DFT results

β-Ga2O3(010), hydroxylated, terminal OH 5.8 nm⁻², bridging OH 5.8 nm⁻², reaction O-H* + O-Sn(NMe2)3* → (O)2Sn(NMe2)2* + HNMe2 (later ligand exchange; following O-H* + Sn(NMe2)4 → O-Sn(NMe2)3* + HNMe2; the grafted Sn is bonded to one O and one OH of the surface), slab model with a 1.37 nm² lateral cell / HSE06-D3(BJ)//r2SCAN+rVV10 (remark: not checked against measurements; the initial surface has a lower form) / reaction energy (to the separated products): 0.84 eV / reaction energy (to the separated products, at the best site found): -0.10 eV / reaction energy (to the adsorbed products, before desorption): -0.67 eV
electron-induced breakup of a free C2F5CH2OH molecule into structurally rearranged CF3CFCH2OH⁺, a neutral fluorine atom and 2 outgoing electrons, parent molecule: 2,2,3,3,3-pentafluoro-1-propanol / PBE0-D3(BJ)//ωB97X-D3(BJ) / thermochemical threshold energy at 0 K: 13.20 eV
ordered Hf0.5Zr0.5O2 (Pc), defect pair of a C dopant on an O site and a F dopant on an O site, chemically ordered alloy, most stable configuration at every charge state / r2SCAN (remark: the supercell may bias an open shell's anisotropy; not checked against measurements) / lowest principal value of the elastic dipole (positive if it expands the crystal) (charge -2, Fermi level at the valence band top): 4.8 eV / middle principal value of the elastic dipole (positive if it expands the crystal) (charge -2, Fermi level at the valence band top): 15.8 eV / highest principal value of the elastic dipole (positive if it expands the crystal) (charge -2, Fermi level at the valence band top): 20.6 eV
lone Cl adatom on free-standing phosphorene-like (puckered) monolayer GeS / rev-vdW-DF2 (remark: its spin or shape changed in this method; such values missed their lab check) / transition level above valence band (+1/-1): 0.52 eV / transition level below conduction band (+1/-1): 1.13 eV / transition level relative to the vacuum level (+1/-1): -4.63 eV
Zn adatom on freestanding h-BN (monolayer) with a four-atom pore, made by removing one N and its three neighbours, with all 6 rim atoms replaced by O / RPBE on r2SCAN+rVV10 geometries (remark: not checked against measurements) / barrier to pass through the sheet from where it lands: 1.86 eV
EtOH adsorbed on Si(100)-(2×1), with one Cl on each dimer atom, 0.85 intact molecules per nm² / rev-vdW-DF2//r2SCAN+rVV10 (remark: not checked against measurements) / adsorption energy (negative if bound): -0.20 eV
bare Mo(110) slab, surface Mo atom (bonded to 10 Mo, and to Cl of the adsorbate; level with the adsorbate-free surface's top heavy atom; one of 6 alike) beside the adsorbed product of the step MoCl5 → MoCl4* + Cl*, areal coverage of 0.89 per square nanometer / PBEsol ΔSCF on r2SCAN+rVV10 geometries (remark: its lab check passed, but had no case like this; the product may have lower forms) / core-level Mo 3d5/2 binding energy (from the Fermi level, calibrated to one measured line): 227.71 eV / core-level Mo 3d5/2 binding-energy shift (relative to the substrate's own line): -0.19 eV
bond scission in adsorbed CHNH yielding HCN* + H* on the Ni/Si termination of NiSi(010) (Miller indices for b < a < c) / optB88-vdW//rev-vdW-DF2 (remark: the same calculation in rev-vdW-DF2 missed its lab check) / activation barrier from the adsorbed reactant: 1.24 eV
the gas-phase dissociative electron attachment e⁻ + WOBr2 → WBr2⁻ + O / CCSD(T)//ωB97X-D3(BJ) (remark: not checked against measurements; a large triples correction; a ground state's spin is unsure) / thermochemical threshold energy at 0 K: 5.62 eV
a free-standing (111) film of 5 cation layers cut from cubic P-43m ZrO2, with 4 H2O taken up on each face per 45 Å² cell / r2SCAN+rVV10 (remark: not checked against measurements) / energy of the crystal that it was cut from relative to the bulk monoclinic (P21/c) phase: 88.4 meV per cation
palladium silicide (P-62m), Si_Pd–V_Pd defect complex / RPBE (remark: the same calculation in r2SCAN missed its lab check on diffusion in compounds; its lowest form is 2 × Pd vacancy plus Si interstitial; a lower path may exist; the crystal distorts easily, so it may depend on the cell) / migration barrier (in the basal plane): 0.93 eV / migration barrier counted from the lowest metastable state on its path (in the basal plane): 0.81 eV / saddle-point energy relative to the unreconstructed defect (in the basal plane): 0.55 eV
bare Rh(111) slab, Si atom (in C4H13NSi2; bonded to N and C, and to 3 Rh of the surface) of reacted SiMe3(NHSiMe3) (split into C4H13NSi2 (on Rh) and 2 × CH3 (on Rh)), areal coverage of 1.01 per square nanometer / PBEsol ΔSCF on r2SCAN+rVV10 geometries (remark: its lab check passed, but had no case like this; other products may be lower) / core-level Si 2p3/2 binding energy (from the Fermi level, calibrated to one measured line): 100.08 eV